Calculated properties

Q: What does SevenNet-l3i5 (machine-learned potential) give for CsKAgInBr6 (F-43m) (remark: doubtful: the cell and its end members may not have kept one structure)?
A: The ΔH_mix relative to Cs2AgInBr6 (Fm-3m) and K2AgInBr6 (Fm-3m) is 0.549 meV atom⁻¹.